{"compound": "H-terminated Si(001)-(2×1) under +1.5% biaxial strain", "system": "reaction SiCl2(g) + H* → SiHCl2* (insertion in a surface bond) at a surface Si atom, surface supercell of 2.44 nm²", "method": "r2SCAN+rVV10", "transition-state interatomic distance of the Si–Si bond made in the reaction [Å]": 2.34, "transition-state interatomic distance of the Si–H bond made in the reaction [Å]": 1.64, "d(Si–H) at the TS (bond cleaved) [Å]": 1.92, "lower bound on the imaginary mode frequency at the first-order saddle point [cm-1]": 429}
{"compound": "pseudomorphic Si₀.₇₅Ge₀.₂₅(001)-2×1 on the Si lattice (−1.0% strain), with co-adsorbed H on sites surrounding the reaction site", "system": "reaction SiH2Cl2(g) → SiH2Cl* + Cl* (dissociative adsorption) at the two atoms of one dimer (bare Si and bare Si), surface supercell of 2.36 nm²", "method": "r2SCAN+rVV10", "remark": "one random arrangement of the alloy", "transition-state interatomic distance of the Si–Si bond made in the reaction [Å]": 2.99, "transition-state interatomic distance of the Cl–Si bond made in the reaction [Å]": 2.38, "d(Si–Cl) at the TS (bond cleaved) [Å]": 2.18, "lower bound on the imaginary mode frequency at the first-order saddle point [cm-1]": 63}
{"compound": "H-covered Si0.5Ge0.5(001)-2×1, strained to the lattice of Si (−2.0%)", "system": "reaction SiH4(g) + H* → SiH3* + H2(g) (exchange with a surface group; the molecule's Si atom gives one of its own H atoms to the leaving group, and takes the surface's) at a surface Si atom, 2.36 nm² cell", "method": "r2SCAN+rVV10", "remark": "one random arrangement of the alloy", "transition-state interatomic distance of the Si–Si bond made in the reaction [Å]": 3.64, "transition-state interatomic distance of the Si–H bond made in the reaction [Å]": 2.84, "transition-state interatomic distance of the H–H bond made in the reaction [Å]": 1.15, "length of the shortest of 3 scissile Si–H bonds in the TS geometry [Å]": 1.50, "TS bond length r(Si–H), longest of 3 bonds broken in the reaction [Å]": 1.65, "lower bound on the imaginary mode frequency at the first-order saddle point [cm-1]": 1056}
{"compound": "H-covered (000-1) surface of the 4H polytype of SiC, with bilayer steps", "system": "reaction SiCl2(g) + H* → SiHCl2* (insertion in a surface bond) at a surface Si atom at a step's edge, surface supercell of 2.62 nm²", "method": "r2SCAN+rVV10", "transition-state interatomic distance of the Si–Si bond made in the reaction [Å]": 2.47, "transition-state interatomic distance of the Si–H bond made in the reaction [Å]": 1.60, "d(Si–H) at the TS (bond cleaved) [Å]": 1.98, "lower bound on the imaginary mode frequency at the first-order saddle point [cm-1]": 369}